DFT results

amorphous InGaZnO4 with a low mass density of 5.24 g cm⁻³, Zn atom (bonded to 4 O; 2.73 Å from the defect) at interstitial H (charge +1; as a hydroxyl; nearest metals In at 2.6 Å, Zn at 2.7 Å, Zn at 2.7 Å, Zn at 2.7 Å and Ga at 3.3 Å) | DFT (r2SCAN) (remark: such values missed their lab check; a learned potential made the glass) | zinc-67 quadrupolar coupling C_Q: 32.3 MHz | quadrupole asymmetry parameter η: 0.29